HISS gives Ti$_2$AlN MAX phase (+2% strain along the [1$\bar{1}$00] axis, no transverse cell relaxation) an average DOS within approximately ±0.2 eV of the Fermi level of 0.341 states/eV per atom, an E$_{strained}$ − E$_{unstrained}$ of 5.997 meV atom⁻¹ and a uniaxial stress (+ tensile, − compressive) of 7.285 GPa.
DFT-PBEsol gives monoclinic ordered YAl$_{0.5}$In$_{0.5}$O$_3$ [Cm, #8] an ε(0) of 12.7.